First-principles data

amorphous In-Zn oxide (In:Zn = 1:1), O atom (bonded to 4 In; 3.31 Å from the defect) at interstitial H (charge +1; as a hydroxyl; nearest metals In at 2.6 Å, In at 2.6 Å, In at 2.8 Å, Zn at 2.9 Å and Zn at 3.1 Å)
functional: r²SCAN
remark: such values missed their lab check; a learned potential made the glass
quadrupole coupling C_Q of ¹⁷O: 2.49 MHz
field-gradient asymmetry η: 0.45

a-InGaO (In:Ga = 3:1), O atom (bonded to 2 In and 1 Ga at 1.85 to 2.11 Å), defect-free, quenched sample 8
functional: HSE06 on r²SCAN geometries
remark: such values missed their lab check; a learned potential made the glass
quadrupole coupling C_Q of ¹⁷O: 6.02 MHz

amorphous In2O3, O atom (bonded to 4 In; 2.74 Å from the defect) at an O vacancy (charge 0; the missing O was bonded to 4 In; nearest metals In at 1.9 Å, In at 2.0 Å, In at 2.4 Å, In at 2.5 Å and In at 3.6 Å)
functional: HSE06 on r²SCAN geometries
remark: such values missed their lab check; a learned potential made the glass; it may ionize in a larger cell; the sign means little, as η is near 1
quadrupole coupling C_Q of ¹⁷O: -1.84 MHz

a-InZnO (In:Zn = 1:2), O atom (bonded to 4 Zn at 1.92 to 1.99 Å), defect-free, quenched sample 5
functional: r²SCAN
remark: such values missed their lab check; a learned potential made the glass
quadrupole coupling C_Q of ¹⁷O: -2.38 MHz
field-gradient asymmetry η: 0.39

amorphous In-Ga oxide (In:Ga = 1:2), O atom (bonded to 1 In and 2 Ga; 2.91 Å from the defect) at interstitial H (charge +1; as a hydroxyl; nearest metals Ga at 2.5 Å, In at 2.6 Å, Ga at 2.7 Å, Ga at 2.8 Å and In at 3.2 Å)
functional: HSE06 on r²SCAN geometries
remark: such values missed their lab check; a learned potential made the glass
quadrupole coupling C_Q of ¹⁷O: 6.33 MHz

amorphous indium gallium zinc oxide with an atomic ratio of In:Ga:Zn = 1:4:1, O atom (bonded to 2 Ga and 2 Zn at 1.87 to 2.23 Å), defect-free, quenched sample 6
functional: HSE06 on r²SCAN geometries
remark: such values missed their lab check; a learned potential made the glass
quadrupole coupling C_Q of ¹⁷O: 4.26 MHz

a-InZnO (In:Zn = 5:1), O atom (bonded to 3 In; 3.06 Å from the defect) at interstitial H (charge -1; as H on metal; nearest metals In at 1.8 Å, In at 2.2 Å, In at 2.8 Å, In at 3.0 Å and In at 3.3 Å)
functional: r²SCAN
remark: such values missed their lab check; a learned potential made the glass; the structure isn't a minimum in HSE06; usually not the lowest form at this charge
quadrupole coupling C_Q of ¹⁷O: 4.07 MHz
field-gradient asymmetry η: 0.51

a-GaZnO (Ga:Zn = 2:1), O atom (bonded to 2 Ga and 1 Zn; 3.87 Å from the defect) at an O vacancy with one H 2.6 Å away (charge -1; as H on metal; the missing O was bonded to 3 Ga; the metals nearest to the vacant site are Ga at 1.4 Å, Ga at 1.6 Å, Ga at 2.2 Å, Ga at 3.4 Å and Zn at 3.4 Å)
functional: r²SCAN
remark: such values missed their lab check; a learned potential made the glass; metals trap two of the electrons
quadrupole coupling C_Q of ¹⁷O: 5.13 MHz
field-gradient asymmetry η: 0.42

a-InZnO (In:Zn = 2:1), O atom (bonded to 3 In and 1 Zn; to 4 In and 1 Zn without the defect; 3.09 Å from the defect) at interstitial H (charge -1; as H on metal; nearest metals In at 2.0 Å, In at 2.1 Å, In at 2.8 Å, In at 3.0 Å and Zn at 3.0 Å)
functional: HSE06 on r²SCAN geometries
remark: such values missed their lab check; a learned potential made the glass; usually not the lowest form at this charge; includes a lasting rearrangement of the glass
quadrupole coupling C_Q of ¹⁷O: 1.26 MHz

InGaZnO$_{4}$ (amorphous, low density, 5.24 g/cm³), O atom (bonded to 1 Ga and 3 Zn; 3.52 Å from the defect) at an O vacancy with one H 3.7 Å away (charge -1; as H on metal; the missing O was bonded to 1 In and 2 Zn; the metals nearest to the vacant site are In at 1.7 Å, Zn at 1.8 Å, Zn at 1.9 Å, Zn at 2.5 Å and Zn at 3.2 Å)
functional: HSE06 on r²SCAN geometries
remark: such values missed their lab check; a learned potential made the glass; metals trap two of the electrons, and in HSE06 such forms are almost never as stable as charge +1
quadrupole coupling C_Q of ¹⁷O: -3.17 MHz

a-InGaO (In:Ga = 2:1), O atom (bonded to 2 In and 2 Ga; 3.79 Å from the defect) at interstitial H (charge -1; as a hydroxyl; nearest metals Ga at 2.4 Å, In at 2.6 Å, Ga at 2.8 Å, In at 3.0 Å and In at 3.1 Å)
functional: HSE06 on r²SCAN geometries
remark: such values missed their lab check; a learned potential made the glass; metals trap two of the electrons, and in HSE06 such forms are almost never as stable as charge +1
quadrupole coupling C_Q of ¹⁷O: 3.96 MHz

a-InZnO (In:Zn = 1:5), O atom (bonded to 4 Zn; 3.63 Å from the defect) at an O vacancy (charge 0; the missing O was bonded to 4 Zn; nearest metals Zn at 1.7 Å, Zn at 1.8 Å, Zn at 1.9 Å, Zn at 2.1 Å and Zn at 3.2 Å)
functional: HSE06 on r²SCAN geometries
remark: such values missed their lab check; a learned potential made the glass; it may ionize in a larger cell; the sign means little, as η is near 1
quadrupole coupling C_Q of ¹⁷O: -2.74 MHz